Simulation summary

1. AgNCO (space group Cm, No. 8): DD-r2SCANH calculated minimum direct band gap 4.972 eV
2. NaScTi<sub>2</sub>O<sub>6</sub> (space group R3, No. 146): DD-r2SCANH calculated minimum direct band gap 5.268 eV
3. Cs<sub>3</sub>RbS<sub>2</sub> (space group P-4m2, No. 115): PBEsol calculated minimum direct band gap 2.007 eV
4. In4Ta2O11 (space group P-1), on the lattice of Bi4Ta2O11: r2SCAN calculated minimum direct band gap 1.952 eV
5. magnesium iron hydride (Mg<sub>2</sub>FeH<sub>6</sub>) (space group Fm-3m, No. 225), +4.5% shear, axes [110] and [001]: GW (G₀W₀@PBE) calculated minimum direct band gap 2.951 eV
6. BaAg<sub>2</sub>O<sub>2</sub> (space group I4<sub>1</sub>/amd, No. 141): HSE06 calculated minimum direct band gap 3.083 eV
7. PNO<sub>2</sub>F<sub>6</sub> (space group C2/m, No. 12), under an applied pressure of 1 GPa: HSE06+D3 calculated minimum direct band gap 5.864 eV
8. Mg2V2O7 (space group P-1), +3% biaxial strain in the (001) plane: PBEsol calculated minimum direct band gap 2.798 eV